CCaK2O8Si2 (P6_322) / r2SCAN shifted to the HSE06 gap / ordinary refractive index at 589 nm 1.58 / refractive index at 589 nm for light polarized along c 1.54